Calculated properties

With r²SCAN+rVV10, we obtain for cubic NbN (100) on 6H SiC (10-10) (remark: this method failed a lab check: work of separation) a work of interfacial separation of 3.15 J/m2.
Calculations on Al<sub>5</sub>HfPd<sub>2</sub> [No. 139] with r2SCAN yield a D<sub>calc</sub> of 7.01 g/cm^3, a decomposition energy ΔE<sub>d</sub> (compound minus competing phases) of 8 meV per atom, a cohesive energy per atom of 4.75 eV per atom and a density of states at the Fermi energy of 0.19 per eV per atom.
Calculations on Ti<sub>3</sub>Al (10-10) on NbO<sub>2</sub> (100) with r²SCAN+rVV10 yield a shortest nearest-neighbour distance across the interface of 1.94 Å and a dipole potential step across the interface of -0.156 eV.
With r²SCAN with HSE06 band edges, we obtain for RhSi/BP (001) (remark: this method failed a lab check: a barrier's change between two contacts on one III–V crystal; this method failed a lab check: a barrier's change between two nitrides or other such compounds on Si or Ge) an n-type Schottky barrier of 1.31 eV and a p-type Schottky barrier of 0.633 eV.